Computed values

Within HSE06, C on O's site next to Zr on Al's site in α-Al2O3 (space group R-3c) (remark: C_O–Zr_Al(+4) may not be converged; the host may rearrange around C_O–Zr_Al(+4)) is found to have a binding energy of the complex ((C_O–Zr_Al) (q = +4) formed from C_O (q = +3) + Zr_Al (q = +1), isolated defects minus complex) of -1.07 eV.
Ga migration by the vacancy mechanism in SiC (space group F-43m) (3C, on Si's site, paired with a vacancy of Si, charge -2, unpaired electrons: 3) was studied in r2SCAN (remark: The lowest form has the vacancy as far from the guest as the definition allows, so they may repel, and be kept together only by the definition; If the spin changes on the way, to 1 unpaired electrons, the barrier in r2SCAN could be as low as 3.69 eV; If the spin changes on the way, to 1 unpaired electrons, the barrier in HSE06 could be as low as 3.60 eV), where its migration energy (Em) for three-dimensional transport equals 3.84 eV and its energy at the top of the highest solute-atom jump equals 3.09 eV.
Within r2SCAN with HSE06 band edges, B on Si's site in CaAl2SiO6 (space group Cc) is found to have a number of unpaired spins in charge state +1 of 0.00, a number of unpaired spins in charge state 0 of 1 and a number of unpaired spins in charge state -1 of 0.00.
A (20-1) slab of CoNi₅ intermetallic (space group No. 12) (top layer 3 Ni, then CoNi₂) was studied in r2SCAN, where its E_vac − EF equals 4.87 eV.
Bi2Te3 (space group Fmm2) was studied in HSE06, where its computed single-layer band gap equals 1.34 eV.
Within DD-RSH-CAM, the point defect Si_Ga in ordered In₀.₅Ga₀.₅N (space group No. 26) is found to have a (+/0) defect level above the top of the valence band of 1.71 eV and a (+/0) defect level below the bottom of the conduction band of 0.01 eV.
Within r2SCAN, a (101) slab of BaLa₂PtO₅ (barium lanthanum platinum oxide) (space group No. 127) (top layer La, then 2 O) is found to have a computed surface electronic gap of 1.23 eV.
Within HSE06, interstitial Al diffusion in ZnSe (zinc selenide) (3+ charge state) (remark: In r2SCAN a form with the displaced host atom further from the guest, or the host further rearranged, lies up to 0.2 eV below the lowest compact form) is found to have a migration energy (Em) for three-dimensional transport of 1.54 eV.